Simulation summary

Formula & Space group & Case & Method & Remark & Result \\
\hline
conversion of adsorbed Ir(cod) and adsorbed O into adsorbed Ir and adsorbed cyclo[CH(O)CH$_{2}$CH$_{2}$CHCHCH$_{2}$CH$_{2}$CH] on iridium(100) & - & cod: 1,5-cyclooctadiene & harmonic transition-state theory on rev-vdW-DF2 & this method missed its lab check on barriers; only an estimate, as no saddle converged & log₁₀(k$_{1}$/s⁻¹), forward step, per site with θ = 1 for each adsorbed reactant, T = 200 °C -14.4; log₁₀(k$_{1}$/s⁻¹), forward step, per site with θ = 1 for each adsorbed reactant, T = 300 °C -9.8; log₁₀(k$_{1}$/s⁻¹), forward step, per site with θ = 1 for each adsorbed reactant, T = 400 °C -6.5; log10 k$_{b}$ (s⁻¹ per site, unit coverages) at 300 °C 0.0 \\
α-cristobalite SiO2(101) with 4.9 single silanols per nm² & - & etch step (*NH)2(*O)SiF + HF(g) + NH3(g) → (*NH)2SiF2 + *OH + NH3(g) (HF breaking the Si-O back bond, with NH3 as the proton's relay; NH in place of two of the site's O neighbours), 1.63 nm² cell & rev-vdW-DF2//r²SCAN+rVV10 & r2SCAN+rVV10 missed its lab check on barriers; a better way to the gas may need less; a higher saddle may lie on the way; a proton is already shared or passed in the adsorbed state; the products lie above the transition state; the saddle covers only a later part of the step & effective barrier (largest energy rise from an earlier to a later state along the pathway, including desorption) 1.81 eV \\
reaction SiHCl$_{3}$* → SiHCl$_{2}$* + Cl* on Si-terminated PtSi(011) (axes b < a < c) precovered with 15.8 Si per nm² & - & slab cell with a surface area of 1.58 nm² & harmonic transition-state theory on optB88-vdW//rev-vdW-DF2 & the same calculation in rev-vdW-DF2 missed its lab check on clean surfaces' barriers; the surface itself rearranges; the layer rearranges into a lower form than its reference; the layer rearranges into a higher form than its reference, and a lower one may exist; the search may have missed a lower arrangement of the layer; the saddle is mainly another motion than the bond's breaking & log10 k$_{b}$ (s⁻¹ per site, unit coverages) at 300 °C -3.1 \\
NH$_{3}$-aided aqueous reaction of water with the SiGe model cluster SiH$_{3}$-GeH$_{3}$ that breaks the Si–Ge bond & - & direct mechanism with no adduct intermediate, 3 additional explicit waters, etchant concentration 1 mol/L & r²SCAN-D4/SMD//B3LYP-D4 & this method missed its lab check & Gibbs energy change ΔG for forming the prereaction complex from the separated reactants at 25 °C 29.8 kJ mol⁻¹; ΔG‡(TS1) from separated reactants for Si–O formation, Si–Ge cleavage and H transfer at 25 °C 64.2 kJ mol⁻¹; intermediate free energy referenced to the free reactants (bond broken, entering group bonded to the centre, 25 °C) 39.0 kJ mol⁻¹; Gibbs free energy of the second transition state (H transfer) relative to the separated reactants at 25 °C 33.0 kJ mol⁻¹; Gibbs free energy of the product complex relative to the separated reactants at 25 °C -39.0 kJ mol⁻¹ \\
HI adsorbed on Ti$_{5}$Si$_{3}$(0001) exposing both Si and Ti atoms & - & - & r²SCAN+rVV10//rev-vdW-DF2 & the same calculation in rev-vdW-DF2 missed its lab check on binding energies; run without spin, with rev-vdW-DF2's change with spin added; the program warned about an electronic state; some starts fell apart, so it may be short-lived & harmonic ΔG$_{ads}$ at 200 °C, 10 Pa 0.21 eV; harmonic ΔG$_{ads}$ at 300 °C, 10 Pa 0.43 eV; harmonic ΔG$_{ads}$ at 400 °C, 10 Pa 0.65 eV \\
Ti-substituted 2H-MoTe$_{2}$ (P63/mmc, 4.17% of Mo replaced, N_Ti = 5.4×10²⁰ cm⁻³) & - & bulk, supercell with neutral dopants, fixed undoped r2SCAN+rVV10 lattice, Wyckoff site symmetry mm2, spin-orbit coupling omitted & r²SCAN on r²SCAN+rVV10 geometries & not checked against measurements; another form is close in energy, and other methods may prefer it; its carriers are neither clearly free nor bound; the valence band edge is ill-defined & energy of the lowest minority-spin VBM-derived level relative to the undoped VBM -0.301 eV; VBM spectral weight in the lowest of its split levels (minority spin) 18 %; doping-induced valence-band-edge shift ΔE$_{v}$ for the second-lowest split component (minority spin) 0.025 eV; spectral weight of the second-lowest minority-spin level derived from the valence-band edge 21 %; doping-induced shift of the third-lowest split valence-band-edge level in the minority-spin channel 0.240 eV; weight in the minority-spin spectral function of the third-lowest split valence-band-edge level 53 % \\
(110) CuCl & - & reaction Cu* + CH3CN(g) → Cu(CH3CN)* at a top Cu atom (originally bonded to 3 Cl), 1.60 nm² slab cell & r²SCAN+rVV10 & not checked against measurements; the whole slab distorted, so it may not be the real surface & energy change on ligand uptake -0.97 eV \\
h-BN & P63/mmc & O on N's site next to a vacancy of B, at the measured lattice, charge 0, spin 1, about C2v symmetry, nucleus: N with 3 B at 1.44 to 1.45 Å, 2.37 Å from the atom with the most spin, mean of 2 alike & HSE06 hybrid DFT & - & p-orbital spin population in the atom's PAW sphere 0.033 electrons \\